the MoO(NH2)Cl3···NH3 precursor complex on the gas-phase protolysis pathway to MoO(NH2)2Cl2 + HCl (singlet spin state) was studied in ωB97X-D3(BJ), where its Mo–Cl distance (bond broken in the reaction) equals 2.46 Å, its Mo-Cl Mayer bond order (bond broken by the reaction) equals 0.89, its H–N distance (bond broken in the reaction) equals 1.02 Å, its H-N Mayer bond order (bond broken by the reaction) equals 0.95, its Mo-N bond distance (bond that forms during the reaction) equals 2.28 Å and its Mayer bond order for the molybdenum–nitrogen bond established in the course of the reaction equals 0.48.
Within ωB97X-D3(BJ), the MoOCl3···H2O2 precursor complex on the gas-phase protolysis pathway to MoO(OOH)Cl2 + HCl (S = 1/2) is found to have a Mo–Cl distance (bond broken in the reaction) of 2.31 Å, a Mo-Cl Mayer bond order (bond broken by the reaction) of 0.91, a H–O distance (bond broken in the reaction) of 0.99 Å, a H-O Mayer bond order (bond broken by the reaction) of 0.92, a Mo-O bond distance (bond that forms during the reaction) of 2.22 Å and a Mayer bond order for the molybdenum–oxygen bond established in the course of the reaction of 0.35.
the first-order saddle point along the gas-phase silylation pathway from MoOCl3 + SiH2Cl2 to MoO(SiHCl2)Cl2 + HCl (along the doublet reaction coordinate) was studied in ωB97X-D3(BJ), where its breaking molybdenum–chlorine bond distance equals 2.47 Å, its Mo–Cl Mayer BO (bond being broken) equals 0.65, its breaking hydrogen–silicon bond distance equals 1.97 Å, its H–Si Mayer BO (bond being broken) equals 0.15, its Mo-Si distance (forming bond) equals 2.65 Å and its Mayer bond order (MBO) of the Mo–Si bond being formed equals 0.72.
the gas-phase ligand-exchange reaction MoCl4 + GeH4 → MoHCl3 + GeH3Cl was studied in ωB97X-D3(BJ), where its length of the reacting Mo–Cl bond in the first reactant equals 2.22 Å, its BO_Mayer(Mo–Cl) of the reacting bond in reactant 1 equals 1.12, its atomic charge of Mo in the first reactant from Hirshfeld population analysis equals 0.61 e, its d(Ge–H) of the reacting bond in the second reactant equals 1.53 Å, its Mayer bond order of the reacting Ge-H bond in the second reactant equals 0.96 and its charge on the germanium centre in the second reactant by Hirshfeld partitioning equals 0.24 e.
Within ωB97X-D3(BJ), the reactant complex of the gas-phase protolysis MoO(NH2)2Cl2 + NH3 → MoO(NH2)3Cl + HCl (singlet) is found to have a Mo–Cl distance (bond broken in the reaction) of 2.48 Å, a Mo-Cl Mayer bond order (bond broken by the reaction) of 0.87, a H–N distance (bond broken in the reaction) of 1.02 Å, a H-N Mayer bond order (bond broken by the reaction) of 0.95, a Mo-N bond distance (bond that forms during the reaction) of 2.29 Å and a Mayer bond order for the molybdenum–nitrogen bond established in the course of the reaction of 0.47.